Ti2Fe2Ir2SnAl (P-4m2), -3% uniaxial strain along [110] by WC → net magnetization 0.12 μB per atom
Cr2Co3Ir3 (Fmmm), +2.25% uniaxial strain along [100], other dimensions held by r²SCAN (remark: doubtful) → net magnetization 0.05 μB per atom
CdGd3O (R-3m), -1% uniaxial strain along [0001] by GGA-PBEsol → net magnetization 0.00 μB per atom
KRuO₃ (No. 14) by r2SCAN+D3(BJ)-ATM → net magnetization 0.20 μB per atom
GdCuGe (No. 194) by GGA-PBEsol → net magnetization 2.35 μB per atom
CoPt₂Cu₃ (No. 47), +1.5% biaxial strain in the (001) plane by LDA (VWN) → net magnetization 0.39 μB per atom
CuCr₅Se₈ (No. 216), +1.2% biaxial strain in the (001) plane by GGA-PBEsol → net magnetization 1.07 μB per atom
Zr2TiAg3 (P4/mmm), on the lattice of Zr2TiZn3 by HSE12s → net magnetization 0.54 μB per atom
MnMoP2 (P63/mmc) by LDA → net magnetization 0.29 μB per atom
BaNi₄InO₇ (No. 216), spins parallel by AM05 → net magnetization 0.67 μB per atom
TiCoGe (No. 189), at 10 GPa by PBEsol+SOC (remark: doubtful: the result may owe much to the strain of another method's geometry) → net magnetization 0.08 μB per atom
Cs₂NiBr₅ (No. 123) by LDA+U → net magnetization 0.00 μB per atom